CuZnO2 [P3m1], at 12 GPa
functional: PBE+D4
remark: doubtful: it includes the strain energy of another functional's geometry
enthalpy difference with respect to the Cm structure: -11.10 meV atom⁻¹

orthorhombic magnesium metasilicate perovskite, at p = 2.5 GPa
functional: r²SCAN
enthalpy difference with respect to the Cm structure: -195.3 meV atom⁻¹